DFT results

According to r²SCAN, ScCo2AlGa [Cmmm] (1 + 1 superlattice) has a formation energy of -0.3 eV/atom.